First-principles data

With r2SCAN+rVV10//rev-vdW-DF2, we obtain for 1,3-cyclohexadiene adsorbed on Mo(110) precovered with 1.7 C6H6 per nm² (1.75 nm² cell, chd: 1,3-cyclohexadiene) (remark: the same calculation in rev-vdW-DF2 missed its lab check on clean surfaces; the clean surface's cell may differ in width) a shift in adsorption energy vs. the clean surface (positive if weaker) of 0.19 eV.

With RPBE//rev-vdW-DF2, we obtain for Ir(C2H4)2(acac) adsorbed on Ir(111) precovered with 7.4 O per nm² (1.61 nm² cell, acac: acetylacetonate) (remark: the same calculation in rev-vdW-DF2 missed its lab check on clean surfaces; it may split as it lands) a shift in adsorption energy vs. the clean surface (positive if weaker) of 1.33 eV.